Cs2VBr6 in Fm-3m by PBEsol+DMFT -> largest lasting moment of a d shell in the paramagnet 1.124 μB, largest instantaneous moment of a d shell 1.744 μB
tetragonal LaCoNiAs2 (100) in I-4m2, 6.1 Å thick film by PBEsol+DMFT -> largest lasting moment of a d shell in the paramagnet 0.319 μB, largest instantaneous moment of a d shell 1.453 μB, mass enhancement of the quasiparticles 1.318
H-phase Ti2AlC, substitutional Cl impurity at the C site (Cl_C), 1 of 8 replaced by PBEsol+DMFT -> largest lasting moment of a d shell in the paramagnet 0.129 μB, largest instantaneous moment of a d shell 1.605 μB
rhombohedral FeRh4Si2 in R-3m, substitutional Zn impurity at the Fe site (Zn_Fe), 1 of 4 replaced by PBEsol+DMFT -> largest lasting moment of a d shell in the paramagnet 2.815 μB, largest instantaneous moment of a d shell 2.970 μB
tetragonal Fe4Ir (110) in I4/m, 4.6 Å thick film by PBEsol+DMFT -> largest lasting moment of a d shell in the paramagnet 2.704 μB, largest instantaneous moment of a d shell 2.874 μB
rhombohedral VZrCN in R-3m by PBEsol+DMFT -> largest lasting moment of a d shell in the paramagnet 0.300 μB, largest instantaneous moment of a d shell 1.786 μB, mass enhancement of the quasiparticles 1.327
tetragonal Hf2RhZn (110) in P4/mmm, 4.6 Å thick film by PBEsol+DMFT -> largest lasting moment of a d shell in the paramagnet 0.038 μB, largest instantaneous moment of a d shell 1.234 μB, mass enhancement of the quasiparticles 1.014
orthorhombic Fe7Co in Fmmm by PBEsol+DMFT -> largest lasting moment of a d shell in the paramagnet 0.758 μB, largest instantaneous moment of a d shell 1.968 μB, mass enhancement of the quasiparticles 2.005